{"compound": "tetragonal P42/nmc HfO2 with C occupying 3.12% of anion sites and compensating V_O on 3.12% of O sites", "system": "σ = 0, Hf32C2O60 supercell", "method": "HSE06 on r2SCAN+rVV10 geometries", "remark": "the same calculation in r2SCAN+rVV10 missed its lab check; the tetragonal cell is distorted, and is tetragonal only on average", "relative energy with respect to the ferroelectric Pca2_1 phase [meV per formula unit]": -18.0}
{"compound": "antipolar orthorhombic (Pbca) ZrO2 with Mg on 6.25% of the cation sites and Nb on 12.5% of the cation sites", "system": "stress-free, one quasi-random Zr26Nb4Mg2O64 cell", "method": "r2SCAN", "remark": "not checked against measurements", "relative energy with respect to the ferroelectric Pca2_1 phase [meV per formula unit]": -2.4}
{"compound": "Sc/V co-doped orthorhombic Pbcn HfO2 with 9.38% Sc and 9.38% V on the cation sites", "system": "fully relaxed Hf26Sc3V3O64 supercell, one special quasi-random structure", "method": "LDA", "remark": "not checked against measurements", "relative energy with respect to the ferroelectric Pca2_1 phase [meV per formula unit]": 72.7}
{"compound": "Gd-doped m-Hf0.75Zr0.25O2 (P21/c), 12.5 cat% Gd, with 3.12% compensating O vacancies", "system": "fully relaxed Hf21Zr7Gd4O62 supercell, one special quasi-random structure", "method": "LDA", "remark": "not checked against measurements", "relative energy with respect to the ferroelectric Pca2_1 phase [meV per formula unit]": -14.6}
{"compound": "antipolar orthorhombic (Pbca) ZrO2 with La on 6.25% of the cation sites and Mo on 3.12% of the cation sites", "system": "stress-free, one quasi-random Zr29La2MoO64 cell", "method": "r2SCAN", "remark": "not checked against measurements", "relative energy with respect to the ferroelectric Pca2_1 phase [meV per formula unit]": -7.0}
{"compound": "Tm-doped antipolar orthorhombic Pbca HfO2 with 6.25% Tm on the cation sites and 1.56% charge-compensating O vacancies on the O sites", "system": "fully relaxed Hf30Tm2O63 supercell, one special quasi-random structure", "method": "r2SCAN+rVV10", "remark": "not checked against measurements", "relative energy with respect to the ferroelectric Pca2_1 phase [meV per formula unit]": -15.1}
{"compound": "antipolar orthorhombic (Pbca) HfO2 with Sr on 3.12% of the cation sites and Mo on 3.12% of the cation sites", "system": "stress-free, one quasi-random Hf30SrMoO64 cell", "method": "PBEsol", "remark": "not checked against measurements", "relative energy with respect to the ferroelectric Pca2_1 phase [meV per formula unit]": -17.9}
{"compound": "antipolar o-Hf0.5Zr0.5O2 (Pbca) with 6.25% of cation sites occupied by Sr and 12.5% by Nb", "system": "fully relaxed Hf13Zr13Nb4Sr2O64 supercell, one special quasi-random structure", "method": "PBEsol", "remark": "not checked against measurements", "relative energy with respect to the ferroelectric Pca2_1 phase [meV per formula unit]": -13.0}
{"compound": "t-phase HfO2 (space group P42/nmc) with 6.25 cation% Si and 6.25 cation% Ti", "system": "fully relaxed Hf28Si2Ti2O64 supercell, one special quasi-random structure", "method": "LDA", "remark": "the same calculation in r2SCAN+rVV10 missed its lab check; the polar phase is strongly distorted; the tetragonal cell is distorted, and is tetragonal only on average", "relative energy with respect to the ferroelectric Pca2_1 phase [meV per formula unit]": -20.9}
{"compound": "La,Sc-codoped t-ZrO2 (P42/nmc) with 3.12% La and 3.12% Sc on the cation sublattice and 1.56% of O sites vacant for charge compensation", "system": "fully relaxed Zr30LaScO63 supercell, one special quasi-random structure", "method": "r2SCAN+rVV10", "remark": "this method missed its lab check", "relative energy with respect to the ferroelectric Pca2_1 phase [meV per formula unit]": 7.3}
{"compound": "non-polar orthorhombic (Pbcn) HfO2 with Ca on 3.12% of the cation sites and Mo on 3.12% of the cation sites", "system": "stress-free, one quasi-random Hf30CaMoO64 cell", "method": "r2SCAN", "remark": "not checked against measurements", "relative energy with respect to the ferroelectric Pca2_1 phase [meV per formula unit]": 12.2}
{"compound": "antipolar o-HfO2 (Pbca) with 12.5% of cation sites occupied by Al and 6.25% by Mo", "system": "fully relaxed Hf26Al4Mo2O64 supercell, one special quasi-random structure", "method": "r2SCAN+rVV10", "remark": "not checked against measurements", "relative energy with respect to the ferroelectric Pca2_1 phase [meV per formula unit]": 23.5}
{"compound": "t-ZrO2 (P42/nmc) co-doped on the anion sublattice with 3.12% N and 3.12% H", "system": "σ = 0, Zr32O60N2H2 supercell", "method": "r2SCAN", "remark": "the same calculation in r2SCAN+rVV10 missed its lab check", "relative energy with respect to the ferroelectric Pca2_1 phase [meV per formula unit]": 24.8}
{"compound": "monoclinic P21/c phase of Hf0.5Zr0.5O2 with 3.12 cat.% Mg, a compensating O-vacancy site fraction of 1.56% and an uncompensated one of 1.56%", "system": "fully relaxed Zr16Hf15MgO62 supercell, one special quasi-random structure", "method": "PBEsol", "remark": "not checked against measurements", "relative energy with respect to the ferroelectric Pca2_1 phase [meV per formula unit]": -47.9}
{"compound": "m-ZrO2 (P21/c) with 3.12% N and 3.12% Cl on the anion sublattice", "system": "σ = 0, Zr32O60N2Cl2 supercell", "method": "HSE06 on r2SCAN+rVV10 geometries", "remark": "not checked against measurements", "relative energy with respect to the ferroelectric Pca2_1 phase [meV per formula unit]": -70.2}
{"compound": "t-HfO2:Cr (P42/nmc) with 12.5% Cr on the cation sublattice and 3.12% charge-compensating V_O on the O sublattice", "system": "fully relaxed Hf28Cr4O62 supercell, one special quasi-random structure", "method": "r2SCAN+rVV10", "remark": "this method missed its lab check; the tetragonal cell is distorted, and is tetragonal only on average", "relative energy with respect to the ferroelectric Pca2_1 phase [meV per formula unit]": -1.5}